Mo3Al8 (C2/m), Re substituting for Mo (12-fold site), 1 in 9 by hybrid DFT (HSE06) → D(E) averaged from about 0.4 eV below to about 0.4 eV above EF 0.155 states/eV per atom
monoclinic Y8Co3CuS4 (Cm) by DFT (r2SCAN) → D(E) averaged from about 0.4 eV below to about 0.4 eV above EF 0.631 states/eV per atom, excess enthalpy over a mechanical mixture of Cmcm Y2CuS and Cmcm Y2CoS 38.93 meV atom⁻¹
orthorhombic Ti2Rh4NiPd (Cmmm) by DFT (r2SCAN) → D(E) averaged from about 0.4 eV below to about 0.4 eV above EF 0.849 states/eV per atom, excess enthalpy over a mechanical mixture of P4/mmm TiRh2Ni and P4/mmm TiRh2Pd 3.798 meV atom⁻¹
orthorhombic ZrNiGe (Pnma) by hybrid DFT (HSE06) → D(E) averaged from about 0.4 eV below to about 0.4 eV above EF 0.236 states/eV per atom
Mg2Pd4In3 (P-3m1) by SCAN+rVV10 → D(E) averaged from about 0.4 eV below to about 0.4 eV above EF 0.361 states/eV per atom
monoclinic TiCr2Te2S4 (Cm) by r2SCAN+rVV10 → D(E) averaged from about 0.4 eV below to about 0.4 eV above EF 0.384 states/eV per atom, spin polarization near the Fermi level 48.04 %, maximum atom-resolved spin moment 2.946 μB
AuZnGe (F-43m), Ag substituting for Au, 1 in 8 by hybrid DFT (HSE06) → D(E) averaged from about 0.4 eV below to about 0.4 eV above EF 0.246 states/eV per atom
Nb5TaGe4 (P4/m) by LAK (remark: doubtful: the average over energy may be far from the value at the Fermi level itself, and can even change the other way) → D(E) averaged from about 0.4 eV below to about 0.4 eV above EF 0.498 states/eV per atom
tetragonal La2AuCu2 (P4/mbm) by DFT-PBEsol → D(E) averaged from about 0.4 eV below to about 0.4 eV above EF 0.775 states/eV per atom
Pt3In2 (P63/mmc) by SG4 → D(E) averaged from about 0.4 eV below to about 0.4 eV above EF 0.234 states/eV per atom
trigonal ZrWMo2S8 (P3m1), neutral S vacancy defect (Vac_S) (site 4 of 8), 36-atom cell by DFT (LDA) → D(E) averaged from about 0.4 eV below to about 0.4 eV above EF 0.241 states/eV per atom
orthorhombic Nb4Cr4CN3 (Amm2), S dopant on a N site (S_N) (site 2 of 2), 1 in 6 by OFR2 → D(E) averaged from about 0.4 eV below to about 0.4 eV above EF 0.430 states/eV per atom
cubic MgScNiCu (F-43m), Cd dopant on a Sc site (Cd_Sc), 1 in 8 by r2SCAN+rVV10 → D(E) averaged from about 0.4 eV below to about 0.4 eV above EF 0.570 states/eV per atom
beta-Nb2C, Bi dopant on a Nb site (Bi_Nb), 1 in 18 by v2-sregTM → D(E) averaged from about 0.4 eV below to about 0.4 eV above EF 0.485 states/eV per atom
tetragonal PdRh3Ni4As2P2 (I4mm) by DFT (r2SCAN) → D(E) averaged from about 0.4 eV below to about 0.4 eV above EF 0.339 states/eV per atom, VRH shear modulus G 67.49 GPa, VRH Young's modulus 182.5 GPa, maximum phonon frequency at Γ (simulation cell) 431.9 cm-1, excess enthalpy over a mechanical mixture of P4mm Rh2Ni2AsP and P4mm Pd2Ni2AsP 1.288 meV atom⁻¹, ν (Hill average) 0.352
tetragonal BaTaRuAs2 (I-4m2) by hybrid DFT (HSE06) → D(E) averaged from about 0.4 eV below to about 0.4 eV above EF 0.357 states/eV per atom
h-TiAl2, Ag dopant on a Ti site (Ag_Ti), 12.5% Ag by mBEEF → D(E) averaged from about 0.4 eV below to about 0.4 eV above EF 0.431 states/eV per atom
L12 ZrRh3 (Pm-3m), Na dopant on a Zr site (Na_Zr), 1 in 8 by r2SCAN+D3(BJ)+SOC → D(E) averaged from about 0.4 eV below to about 0.4 eV above EF 0.861 states/eV per atom
tetragonal Ti2C (I4_1/amd), N dopant on a C site (N_C), 1 in 8 by AM05 → D(E) averaged from about 0.4 eV below to about 0.4 eV above EF 0.534 states/eV per atom
TiCrC2 (P63/mmc), Si substituting for C, 1 in 16 by DFT-PBEsol → D(E) averaged from about 0.4 eV below to about 0.4 eV above EF 0.353 states/eV per atom
tetragonal Mg2Ir2Si (P4/mbm) by DFT (r2SCAN) → D(E) averaged from about 0.4 eV below to about 0.4 eV above EF 0.390 states/eV per atom
anti-ThCr2Si2-type La2BiO2, Sc dopant on a Bi site (Sc_Bi), 1 in 5 by DFT (r2SCAN) → D(E) averaged from about 0.4 eV below to about 0.4 eV above EF 0.200 states/eV per atom
monoclinic HfTe3 (P2_1/m), Zr dopant on a Hf site (Zr_Hf), 1 in 8 by optB88-vdW → D(E) averaged from about 0.4 eV below to about 0.4 eV above EF 0.332 states/eV per atom
tetragonal Rb2PdF5 (P4/mmm) by DFT-PBEsol → D(E) averaged from about 0.4 eV below to about 0.4 eV above EF 0.081 states/eV per atom